Calculated properties

| Crystal | Symmetry | Case | Theory | Remark | Result |
|---|---|---|---|---|---|
| wurtzite GaN | P63mc | Fe on Ga's site next to In on Ga's site, net spin 5 μB at charge 0 and 4 μB at charge -1, in a metastable form at charge -1 | DD-r2SCAN | such values missed their lab check | relaxation energy in charge state 0, from the equilibrium geometry of charge state -1 0.57 eV; S (q = 0, from the q = -1 geometry) 8.2; effective vibrational quantum ħΩ at charge 0 along the generalized coordinate Q between charge states 0 and -1 63 meV; relaxation energy in charge state -1, from the equilibrium geometry of charge state 0 0.54 eV; S (q = -1, from the q = 0 geometry) 8.3; effective vibrational quantum ħΩ at charge -1 along the generalized coordinate Q between charge states 0 and -1 59 meV |
| monoclinic HfO2 | P21/c | Ca on Hf's site next to interstitial H, net spin 1 μB at charge 0 and 0 μB at charge -1 | DFT-HSE06 | one charge is never the lowest (negative U) | (0/-) acceptor level above the valence band 0.69 eV; (0/-) acceptor level below the conduction band 5.03 eV |
| β-Ga2O3 | C2/m | (V_Ga + Sn_Ga) complex, charge 0, spin 1, on the Ga site with 4 O at a mean 1.84 Å and the Ga site with 4 O at a mean 1.84 Å, about C2h symmetry, nucleus: Ga with 4 O at 1.83 to 1.88 Å, 3.27 Å from the atom with the most spin, mean of 4 alike | PBEsol on HSE06 geometries | the isotropic part lacks core polarization | Fermi contact term for ⁶⁹Ga -2.45 MHz; dipolar hyperfine coupling T(⁶⁹Ga) (A∥ = A_iso + 2T) 0.19 MHz |
| Al2SiO5 (amorphous) | - | reaction Al-O + NH3 → Al-NH2 + H-O of one molecule with one Al-O bond, breaking one 1.7 Å bond, chosen for its low saddle-point energy, between an attacked Al with 4 O ligands and a leaving O linking 2 Al at an angle of 126° | r2SCAN on r2SCAN+rVV10 geometries | not checked against measurements; a learned potential made the glass; other bonds change too; the search is unsure in glasses with a metal | reactant complex energy with respect to the isolated molecule and the empty glass -0.63 eV |
| amorphous In-Ga-Zn oxide (In:Ga:Zn = 2:1:1) | - | Zn atom (bonded to 4 O at 1.97 to 2.03 Å), defect-free, quenched sample 8 | r2SCAN with semicore states | such values missed their lab check; a learned potential made the glass | C_Q (e²qQ/h) of ⁶⁷Zn 24.7 MHz |
| inward migration of fluorine at the Ni/Si-terminated (010) surface of NiSi | - | lattice setting b < a < c, most weakly held atom of the F overlayer at 5.2 × 10¹⁴ atoms/cm² (3 per cell), the remaining atoms left on the surface, initial state the most stable site at depth ≤ 2.15 Å, final state the most stable site at depth 2.15–4.3 Å | rev-vdW-DF2 | not checked against measurements; a host atom moved far off its site; metastable, as a structure with a displaced host atom lies lower; a whole plane shifted sideways, so it may depend on the slab's size | overall activation barrier Ea (not ZPE-corrected) 1.28 eV; ZPE(TS) − ZPE(IS) -0.01 eV; prefactor of the rate constant at 300 °C 3.4e+12 s⁻¹ |
| reaction SiH3Cl* → SiH2Cl* + H* on Si-terminated IrSi(011) (axes b < a < c) precovered with 2.5 CH2CHCH2 per nm² | - | surface cell area 1.57 nm² | optB88-vdW//rev-vdW-DF2 | the same calculation in rev-vdW-DF2 missed its lab check on clean surfaces' barriers; the layer rearranges into a higher form than its reference, and a lower one may exist; DFT didn't follow the whole path | activation energy (Ea) relative to the adsorbed reactant state 0.45 eV; reverse reaction barrier with respect to separately adsorbed products 2.29 eV; transition-state energy referenced to the vapour-phase reactant 0.04 eV; ETS(covered) − ETS(clean), both relative to the gas phase 0.42 eV |
| W-site P in amorphous W36Si14N50 | - | mean across local environments, one per site | DFT-r2SCAN | not checked against measurements; a learned potential made the glass; the glass settled further at some sites | substitution energy with bulk P and bulk W as reference states 0.59 eV |
| initially clean Mo(110) with 7.2 H atoms added per nm² | - | recoil ejection of H from the surface, single trajectory, topmost H bonded to 3 Mo atoms of the slab and given 3.318 eV of kinetic energy along the outward normal, 0.84 nm² supercell, T = 0 K | r2SCAN molecular dynamics | - | normal kinetic energy of the H atom at 2.19 fs 2.81 eV; normal kinetic energy of the H atom at 4.73 fs 1.79 eV; normal kinetic energy of the H atom at 7.45 fs 0.96 eV; normal kinetic energy of the H atom at 12.22 fs 0.40 eV; normal kinetic energy of the H atom at 19.29 fs 0.19 eV |
| InGaZnO4 quenched into the amorphous state at 270 K ps⁻¹ | - | O atom (bonded to 2 In and 1 Ga; 1.76 Å from the defect) at interstitial H (charge +1; as a hydroxyl; nearest metals Zn at 2.3 Å, Zn at 2.5 Å, Ga at 2.7 Å, Ga at 3.0 Å and In at 3.0 Å) | LAK on r2SCAN geometries | such values missed their lab check; a learned potential made the glass | C_Q(¹⁷O) 3.87 MHz |
| amorphous SiO2 with 4.1 OH per nm² | - | etch step (*O)2Si(OH)2 + HF(g) + H2O(g) → (*O)SiF(OH)2 + *OH + H2O(g) (HF breaking the Si-O back bond, with H2O as the proton's relay), at a site where one Si atom starts bonded to O at 1.60, O at 1.63, O at 1.64, O at 1.64 Å, 1.45 nm² cell | HSE06-D3(BJ)//r2SCAN+rVV10 | r2SCAN+rVV10 missed its lab check on barriers; a better way to the gas may need less; one patch of a glass that a learned potential made; one site of one small amorphous model; the surface is metastable, as it has a lower form | largest cumulative energy rise from any state to a later one on the reaction and desorption pathway 1.00 eV |
| baddeleyite (ZrO2) | - | Se_O center, O site surrounded by 4 Zr atoms averaging 2.21 Å away, m_tot(q = +6) = 0 μB, m_tot(q = +5) = 1 μB, q = +6 not in its ground-state configuration | DFT-HSE06 | it has rearranged away from the named sites; one charge is never the lowest (negative U); an unsure charge correction; one vibration describes it poorly; such values missed their lab check | S (q = +6, from the q = +5 geometry) 75; effective vibrational quantum ħΩ at charge +6 along the generalized coordinate Q between charge states +6 and +5 23 meV; S (q = +5, from the q = +6 geometry) 150; effective vibrational quantum ħΩ at charge +5 along the generalized coordinate Q between charge states +6 and +5 19 meV |
| SiO2/4H-SiC(11-20) stack | - | Si atom (bonded to 2 O at 1.62 to 1.63 Å and 2 C at 1.79 to 1.89 Å; 2.4 Å from the defect's centre; 0.1 Å into the amorphous SiO2 from the interface) at N on C's site with added H (charge 0; 2.1 Å into the 4H-SiC from the interface) in a stack | DFT-HSE06 | one small model of the interface | Si IAO charge (ground state) 1.51 e |
| amorphous In-Ga-O with In:Ga = 1:5 | - | O atom (bonded to 3 In and 1 Ga; 2.83 Å from the defect) at an O vacancy holding one H (charge +1; as H on metal; the missing O was bonded to 1 In and 2 Ga; nearest metals Ga at 2.0 Å, In at 2.1 Å, Ga at 3.0 Å, Ga at 3.1 Å and Ga at 3.6 Å) | HSE06 on r2SCAN geometries | such values missed their lab check; a learned potential made the glass | C_Q(¹⁷O) -2.77 MHz |
| NbSi2 | P6222 | P trapped at a vacancy of Si, P next to 5 Nb and 7 Si | PBEsol on rescaled r2SCAN geometries | not checked against measurements | vacancy trapping energy of interstitial phosphorus neglecting zero-point energy (positive when trapping is favorable) 5.87 eV; P–vacancy binding energy (relative to interstitial P, positive for attraction, with r2SCAN ZPE correction) 5.88 eV |
| lone Sn adatom at a step of Pt(100) whose edge runs along a close-packed row | - | - | r2SCAN+rVV10 | the program warned about an electronic state | energy at the lower step edge relative to the terrace -0.105 eV |